Crystal, Space group, Theory, Remark, Energy of mixing from Zr3Ti3Ge2Si and Nb3Ti3Ge2Si in the P-62m structure [meV/atom]
Zr2NbTi3Ge2Si, "Amm2, no. 38", MS-B86bl, doubtful: it includes the strain energy of another functional's geometry, -7.221